Ge3 Se8 Sn1 (C2) was studied in DFT (PBEsol), where its ΔHf equals -0.23 eV atom⁻¹.

A neutral As-on-Ga antisite (site 3 of 3) in In4Ga3PAs6 (P1) (28-atom cell, from the pure elements) was studied in hybrid DFT (HSE06) (remark: doubtful: it includes the strain energy of another functional's geometry), where its formation enthalpy equals 2.37 eV.

Within DFT (PBEsol), La3 Pd1(110) (Cmcm) (film thickness 11.0 Å) is found to have an E_vac − EF of 2.79 eV.

C3 Ti2 Zr2(001) (C2/m) (film thickness 15.8 Å) was studied in DFT (r2SCAN), where its E_vac − EF equals 3.38 eV.